{"compound": "Au1 W1", "space_group": "Cmme", "method": "r²SCAN", "remark": "doubtful", "cell length b [angstrom]": 4.458}
{"compound": "As1 Cl2 F2 Rb1", "space_group": "C2", "method": "GGA-PBEsol", "cell length b [angstrom]": 5.267, "c [angstrom]": 8.298, "theoretical density [g/cm^3]": 2.585, "average nearest-neighbor distance [angstrom]": 2.241, "mean nearest-neighbour distance of Cl [angstrom]": 2.467}
{"compound": "H2 Rb1 Si1", "space_group": "C2", "system": "biaxial ε_∥ = +2%, (100) plane", "method": "r²SCAN", "cell length b [angstrom]": 5.585, "c [angstrom]": 8.146, "theoretical density [g/cm^3]": 1.937, "average nearest-neighbor distance [angstrom]": 1.885, "distance from silicon to the closest atom in its first coordination shell [angstrom]": 1.537, "longest Si–neighbour distance in the first coordination sphere [angstrom]": 1.543}
{"compound": "Ba2 Fe1 O3", "space_group": "Immm", "method": "GGA-PBEsol", "remark": "doubtful", "cell length b [angstrom]": 3.923}
{"compound": "Al1 Au2 In1 S2 Se2", "space_group": "C2", "method": "r²SCAN", "remark": "doubtful: two programs disagree under PBEsol", "cell length b [angstrom]": 11.73, "c [angstrom]": 5.687, "distance from gold to the closest atom in its first coordination shell [angstrom]": 2.316, "longest Au–neighbour distance in the first coordination sphere [angstrom]": 2.432}
{"compound": "KHClI", "space_group": "Pm", "method": "GGA-PBEsol", "cell length b [angstrom]": 4.601, "theoretical density [g/cm^3]": 2.340, "average nearest-neighbor distance [angstrom]": 2.047, "mean nearest-neighbour distance of Cl [angstrom]": 1.385}
{"compound": "tellurium disulfide (TeS2)", "space_group": "C2", "method": "r2SCAN+D3(BJ)", "remark": "doubtful: two programs disagree under rVV10", "cell length b [angstrom]": 4.192, "average distance between Te and its 2 nearest neighbours [angstrom]": 2.460}
{"compound": "F6 N1 O2 P1", "space_group": "C2/m", "system": "3 GPa", "method": "HSE06+D3", "cell length b [angstrom]": 5.490, "c [angstrom]": 4.741, "theoretical density [g/cm^3]": 2.912, "average nearest-neighbor distance [angstrom]": 1.462}